First-principles data

Crystal, Case, Functional, Remark, Result
interstitial F atom in the vicinity of the a-HfO2/a-InGaZn4O7 interface, "0.4 Å deep in the amorphous InGaZn4O7 measured from interface #2, number of Hf bonds 2 for charge +1 e and 1 for charge -1 e", r2SCAN, one site in one model; includes a wider rearrangement of the stack; involves a charge at which the stack's own anions bond to each other; the defect moves or rebonds away from this site; not converged with the cell's size; its depth differs with its charge; the same calculation in HSE06 missed its lab check, effective U for charge state 0 -1.07 eV
H interstitial near the interface between HfO2 and In-terminated InP(001), "0.5 Å into the amorphous HfO2 from interface 2, the lower cation-terminated (001) face of InP against HfO2, bonded to 1 H at charge +1, bonded to 1 Hf + 1 In at charge -1", HSE06, one site in one model; the defect moves or rebonds away from this site; a charge may be bound only by the small cell; this method missed its lab check, effective U for charge state 0 -0.20 eV
missing nitrogen atom near the interface of Al0.5Ga0.5N coherently grown on GaN(0001), "3.6 Å deep in GaN from interface 2, the N-polar (000-1) face of GaN in contact with Al0.5Ga0.5N, 4-fold Ga coordinated", TASK, one site in one model; the same calculation in HSE06 missed its lab check, effective U for charge state +2 -0.19 eV; effective U for charge state +1 2.81 eV; effective U for charge state 0 0.05 eV
interstitial O atom in the vicinity of the a-Al2O3/a-In3GaZn2O8 interface, "depth 7.3 Å in a-In3GaZn2O8 from interface 2, q = +2: 1 In, 1 O and 1 Zn neighbours, q = -2: 2 In and 2 Zn neighbours", TASK, one site in one model; the same calculation in HSE06 missed its lab check, effective U for charge state 0 0.71 eV; effective U for charge state -1 -0.19 eV